DFT results

the surface reaction CHC_ads → C2_ads + H_ads on Mo(110) with 14.3 × 10¹⁴ cm⁻² of preadsorbed O (simulation cell of 1.12 nm² in the surface plane) was studied in harmonic transition-state theory on optB88-vdW//rev-vdW-DF2 (remark: the same calculation in rev-vdW-DF2 missed its lab check on clean surfaces' barriers; the surface itself rearranges; the layer rearranges into a higher form than its reference, and a lower one may exist; an adsorbed atom has sunk below the surface; the search may have missed a lower arrangement of the layer; no saddle, and the path may rise further), where its log10(k_rev/s⁻¹) at 300 °C, per site at unit coverages equals -1.5.